Simulation summary

r2SCAN predicts that beta-silver orthovanadate has a formation energy per atom of -1.20 eV per atom.

r2SCAN+rVV10 predicts that InZn2AgS4 (P-3m1) has a formation energy per atom of -0.74 eV per atom.

HSE06 predicts that LuB3O6 (Pca21) has a computed band gap Eg of 7.29 eV.

r2SCAN predicts that V4Si (R32) has a magnetic moment per atom of 0.00 Bohr magnetons per atom.